O diffusing outward at the Si/Ti-terminated (131) surface of TiSi2 in the C54 structure, axes a < b < c, the most weakly bound atom of an adsorbed layer of 9.5 O atoms/nm² (7 per cell), with the others left on the surface, from its most stable site 2.15 to 4.3 Å deep to that up to 2.15 Å deep
functional: r2SCAN+rVV10 on rescaled rev-vdW-DF2 geometries
remark: not checked against measurements; a lower route may have been missed; not the effective barrier, as the route passes a lower minimum that would trap the atom
energy of the saddle point relative to the starting site (without zero-point energy): 0.42 eV